First-principles data

transition-state theory on PBEsol with r2SCAN+rVV10's prefactor gives an isolated Al adatom on clean anatase TiO2(101) (remark: the same calculation in r2SCAN+rVV10 missed its lab check on barriers; the adatom is metastable, as it's lower once it enters or rearranges the surface; it lies within the top layers, so is no ordinary adatom) a single-path hopping rate in the most favourable direction at 25 °C of 1.8e-16 s⁻¹, a single-path hopping rate in the most favourable direction at 100 °C of 1.6e-10 s⁻¹, a single-path hopping rate in the most favourable direction at 250 °C of 0.0010 s⁻¹ and a single-path hopping rate in the most favourable direction at 400 °C of 6.3 s⁻¹.
DD-PBE0 on r2SCAN+rVV10 geometries predicts that Ruddlesden-Popper Sr5Ti4O13 with 1 La for Sr and 1 Na for Sr in 2 formula units (lowest arrangement found, stress-free, space group P1) (remark: not checked against measurements) has a calculated band gap of 3.31 eV.
DD-r2SCAN gives Mg at the Si position neighboring the C self-interstitial in 4H-SiC (at the k site of Si, total magnetic moment 0 μ_B for q = 0 and 1 μ_B for q = -1) (remark: such values missed their lab check) a vertical transition energy for radiative electron capture, initial charge state 0 of 0.81 eV, a vertical excitation energy from the defect level to the CBM, initial charge state -1 of 2.28 eV, a photon energy of vertical emission on hole capture at charge -1, if radiative of 1.23 eV and a vertical valence-band-to-defect transition energy, initial charge 0 of 2.69 eV.
harmonic transition-state theory on r2SCAN+rVV10//rev-vdW-DF2 gives the reaction ZrF* → Zr* + F* on Si-terminated ZrSi2(021) (axes c < a < b) (remark: the same calculation in rev-vdW-DF2 missed its lab check on barriers) a log10 of the forward rate constant in s⁻¹ at 200 °C of -6.3, a log10 of the forward rate constant in s⁻¹ at 300 °C of -3.1, a log10 of the forward rate constant in s⁻¹ at 400 °C of -0.8 and a log10 of the backward rate constant in site⁻¹ s⁻¹ at 300 °C and unit coverages of 5.1.